Computed values

Within r2SCAN, monoclinic MgSi2O5 in P2/c, no. 13 is found to have a theoretical VBM–CBM gap of 5.6 eV.
Within HSE06, SbClF6 in C2/m is found to have a theoretical E_g^dir of 4.15 eV.
Within r2SCAN, cubic IrRhAs in F-43m, no. 216 is found to have a G of 87 GPa and a Young's modulus (Y) of 232 GPa.
tetragonal Nb2CoO6 in P42/mnm, no. 136 was studied in r2SCAN+U, where its net spin moment equals 0.0 μ_B/atom.
Within r2SCAN+rVV10, tetragonal Be7Zn2HgTe10 in P-4m2, no. 115 is found to have a mass density of 5.61 g cm⁻³, an E_compound − E_competing phases of 27 meV atom⁻¹ and a cohesive energy of 3.22 eV atom⁻¹.
monoclinic In3S2 in C2/m, no. 12 was studied in r2SCAN (remark: without LO-TO splitting), where its highest Γ-point phonon frequency equals 282 cm^-1.
monoclinic CuTlO in C2/c, no. 15 was studied in r2SCAN+U, where its volume equals 20 A^3/atom.
monoclinic Al2GaP3 in Cc, no. 9 was studied in r2SCAN, where its electron-phonon coupling strength calculated with r2SCAN at a hole concentration of 0.05 per atom equals 0.27, its Allen–Dynes log-average phonon frequency (0.05 holes/atom, r2SCAN) equals 24.6 meV, its superconducting T_c from an anisotropic r2SCAN calculation at a hole concentration of 0.05 per atom equals 0.0 K and its r2SCAN superconducting transition temperature at a doping of 0.05 holes per atom equals 0.0 K.